DFT results

We ran PBEsol on Cd2SSe in P-4m2 (+2% uniaxial strain along [100], other dimensions held) and found that its strain energy per atom is 0.382 meV atom⁻¹ and its longitudinal stress in uniaxial tension (+) or compression (−) is 1.655 GPa.
When Sn2CdZnO4 in P4/mmm, tetragonal is calculated with PBEsol, the crystal density is 7.184 g/cc, the avg. NN distance rNN is 2.380 angstrom, the unit-cell edge length a is 4.824 angstrom, the lattice parameter c is 4.760 angstrom and the Sn-site bond length averaged over the 6 nearest neighbours is 2.401 angstrom.
We ran PBEsol on Cd2ZrHfO6 in P4/mmm, tetragonal (at the lattice parameters of Cd2ZrTiO6) (remark: doubtful) and found that its density of states within about 0.2 eV of the Fermi energy is 0.054 states/eV per atom.
We ran PBE on corundum-type indium(III) oxide in R-3c, rhombohedral (biaxially strained by +2% in the (0001) plane, cell otherwise fixed) and found that its avg. NN distance rNN is 2.192 angstrom, its shortest bond length from In to its first coordination sphere is 2.192 angstrom and its d_max from In to its first coordination shell is 2.317 angstrom.